DFT results

Compound; System; Functional; Remark; Result
H-terminated Si0.75Ge0.25(001)-(2×1) at the in-plane lattice parameter of Si (−1.0% strain); reaction H* + H* → H2(g) (recombinative desorption) at the two atoms of one dimer (Si-H and Si-H), 2.36 nm² cell; HSE06-D3(BJ)//r²SCAN+rVV10; "not checked against measurements; one random arrangement of the alloy"; "reaction energy ΔE_r to the isolated products 2.16 eV; reaction energy to the adsorbed products, before desorption 2.08 eV; ΔE_des of the gaseous product 0.08 eV"
*CH3C(O)CHO → *CH3C(O)CO + *H over Cu(111); -; r²SCAN+rVV10//rev-vdW-DF2; not checked against measurements; reaction energy relative to isolated adsorbed species, without coadsorbate interactions 0.57 eV
the reaction C2H5* → CH3* + CH2* on Rh(211); -; rev-vdW-DF2; not checked against measurements; reaction energy relative to isolated adsorbed species, without coadsorbate interactions -0.04 eV
the reaction SiH2Cl2* → SiH2Cl* + Cl* on Si/Ti-terminated C54-TiSi2(131) (axes a < b < c); -; r²SCAN+rVV10//rev-vdW-DF2; not checked against measurements; reaction energy relative to isolated adsorbed species, without coadsorbate interactions -1.28 eV
amorphous SiO2 with 4.1 OH per nm²; "reaction [C2H3O2]* + WF6 → F* + [C2H3O2]WF5 at a full inhibitor layer of acetic acid (bound by AcOH + OH* → C2H3O2* + H2O; 3.4 per nm²), less one molecule per cell,, 1.45 nm² cell"; optB88-vdW//r²SCAN+rVV10; "not checked against measurements; one patch of a glass that a learned potential made; the slab has a lower form"; "ΔE_rxn (separated reactants → adsorbed products) -0.99 eV; reaction energy between isolated reactants and isolated products 0.16 eV"
reaction MoCp(CO)2(NO)* → Mo(CO)2(NO)* + (Cp)* on Mo(110); -; RPBE//rev-vdW-DF2; this method puts whole depositions too far uphill; reaction energy relative to isolated adsorbed species, without coadsorbate interactions 0.49 eV
borophosphosilicate glass with a 3:2:14 molar ratio of boron to phosphorus to silicon (model composition Si28B6P4O75); reaction P-O + NH3 → P-NH2 + H-O of one molecule with one P-O bond, at one 1.56 Å bond picked for a low transition state, with the attacked P bonded to 4 O, and the leaving O to 1 B and 1 P at an angle of 110° to the bond; r²SCAN+rVV10; "this method missed its lab check on reaction energies; the glass is a bond-switching model; other bonds change too; includes a lasting rearrangement of the glass"; ΔE_r with respect to the isolated gas molecule and the empty glass host (exothermic if < 0) -0.16 eV
reaction W(OH)F4* + H* → WF4* + H2O* on the W(110) surface; -; r²SCAN+rVV10//rev-vdW-DF2; this method puts whole depositions too far uphill; reaction energy relative to isolated adsorbed species, without coadsorbate interactions 0.95 eV
β-Si3N4(0001) surface terminated with 6.0 F and 6.0 NH per nm²; "etch step (*N)SiF3 + *Si-F → *N-*Si + SiF4(g), where the two that stay were already bonded before the step (SiF4 leaving, with a neighbour's F; once the site has reacted with 2 HF), 1.50 nm² cell"; rev-vdW-DF2//r²SCAN+rVV10; "not checked against measurements; the product is barely a minimum"; reaction energy to the adsorbed products, before desorption 2.45 eV
Ge(100)-p(2×2) (bare surface, buckled dimers); reaction PCl3 → PCl2* + Cl*, 1.28 nm² cell; HSE06-D3(BJ)//r²SCAN+rVV10; not checked against measurements; ΔE_rxn (separated reactants → adsorbed products) -2.37 eV
*CHCCHCC → *CCCHCC + *H on the Al/Rh-terminated RhAl(110) facet; -; optB88-vdW//rev-vdW-DF2; not checked against measurements; reaction energy relative to isolated adsorbed species, without coadsorbate interactions 0.24 eV
dissociation of Ta(NH3)Cl4* into Ta(NH3)Cl3* and Cl* on N-terminated ε-TaN(10-11); -; rev-vdW-DF2; this method puts whole depositions too far uphill; reaction energy relative to isolated adsorbed species, without coadsorbate interactions -1.08 eV
*CH2CH → *CH2C + *H over Pt(111); -; optB88-vdW//rev-vdW-DF2; not checked against measurements; reaction energy relative to isolated adsorbed species, without coadsorbate interactions -0.13 eV
a-Ta2O5 slab with 4.7 surface OH per nm²; reaction OH* + EtOH → OEt* + H2O (EtOH = ethanol), 1.27 nm² cell; ωB97M-V//r²SCAN+rVV10; "not checked against measurements; one patch of a glass that a learned potential made; the slab has a lower form"; "ΔE_rxn (separated reactants → adsorbed products) -0.97 eV; reaction energy between isolated reactants and isolated products -0.33 eV; gaseous product desorption energy 0.65 eV"
Au(111) with 3.4 Br per nm² on its terrace; etch step *AuBr + *Br → AuBr2(g) (the Au is an adatom, and takes Br from the terrace), 1.16 nm² cell; rev-vdW-DF2//r²SCAN+rVV10; not checked against measurements; reaction energy to the adsorbed products, before desorption -0.50 eV
hydrogenated amorphous silicon carbide (SiC:H) with 42% H (modelled as Si40C44H60); reaction Si-C + H2O → Si-OH + H-C of one molecule with one Si-C bond, at one 1.86 Å bond picked as typical, with the attacked Si bonded to 1 H and 3 C, and the leaving C to 4 Si at angles of 95°, 104° and 109° to the bond; rev-vdW-DF2 on r²SCAN+rVV10 geometries; "the same calculation in r2SCAN+rVV10 missed its lab check on reaction energies; the glass is a bond-switching model"; ΔE_r with respect to the isolated gas molecule and the empty glass host (exothermic if < 0) 0.66 eV
the reaction Ti(N(CH3)2)* → Ti* + N(CH3)2* on Al-terminated Al3Ti(110); -; RPBE//rev-vdW-DF2; "this method puts whole depositions too far uphill; the program warned about an electronic state"; reaction energy relative to isolated adsorbed species, without coadsorbate interactions 0.41 eV
loss of I from Al(N(CH3)2)2I* to form Al(N(CH3)2)2* + I* on the Al-terminated (110) facet of γ-phase TiAl; -; r²SCAN+rVV10//rev-vdW-DF2; "this method puts whole depositions too far uphill; the slab's lower magnetic state isn't used"; reaction energy relative to isolated adsorbed species, without coadsorbate interactions 0.20 eV
CO(ads) → C(ads) + O(ads) on Ru(10-11); -; optB88-vdW//rev-vdW-DF2; not checked against measurements; reaction energy relative to isolated adsorbed species, without coadsorbate interactions -0.69 eV
fragmentation of adsorbed CH2CN into CH2 and CN adspecies on Si-terminated TaSi2(10-12); -; optB88-vdW//rev-vdW-DF2; "not checked against measurements; the surface itself rearranges"; reaction energy relative to isolated adsorbed species, without coadsorbate interactions -0.06 eV
reaction Ru(tmm)* → Ru(CH2C(CH)CH2)* + H* on Ru/Si-terminated CsCl-type RuSi(110); tmm: trimethylenemethane; RPBE//rev-vdW-DF2; this method puts whole depositions too far uphill; reaction energy relative to isolated adsorbed species, without coadsorbate interactions 0.39 eV
adsorbate-free MgO(100); "etch step *OH + *OH → *O + H2O(g) (H2O forming from OH and a neighbouring OH; once the site has reacted with 2 HBr), 1.41 nm² cell"; RPBE//r²SCAN+rVV10; "not checked against measurements; may include halogens' moves to other cations; other bonds change too; the initial surface may have a lower form"; reaction energy (to the separated products, at the best site found) 1.19 eV
the reaction CCHCHO* + O* → CCHCO* + OH* on Co(0001); -; RPBE//rev-vdW-DF2; not checked against measurements; reaction energy relative to isolated adsorbed species, without coadsorbate interactions 0.47 eV
the reaction Cu(CH3N(CH3)CH2C(CH3)O)(dmap)* → Cu(dmap)* + CH3N(CH3)CH2C(CH3)O* on Al-terminated θ-CuAl2(001); dmap: 1-dimethylamino-2-propoxide; r²SCAN+rVV10//rev-vdW-DF2; "this method puts whole depositions too far uphill; a bond is so stretched that an adsorbate may be little more than its pieces"; reaction energy relative to isolated adsorbed species, without coadsorbate interactions -1.16 eV